DFT results

[r²SCAN+rVV10] GaSb(110) surface without adsorbates, reaction Sb(CH3)3(g) → Sb(CH3)2* + CH3* (dissociative adsorption; Sb(CH3)2 goes to the Sb atom and CH3 to the Ga atom) at two bonded surface atoms (bare Ga and bare Sb), 1.58 nm² cell (remark: this method missed its lab check on barriers; a higher saddle may lie on the way): activation barrier relative to the adsorbed state = 1.90 eV, ΔETS with reactants at infinite separation as reference = 0.82 eV, reverse reaction barrier = 2.17 eV